First-principles data

Calculations on a P_Si-V_N pair in β-Si3N4 (net charge +1, electron spin 1/2, host N site with 3 bonds to Si averaging 1.74 Å, symmetry close to C1) with PBEsol on HSE06 geometries (remark: this charge is never the stable one) yield a net spin on all the N atoms of 0.37 electrons, a net spin on all the P atoms of 0.26 electrons and a net spin on all the Si atoms of 0.37 electrons.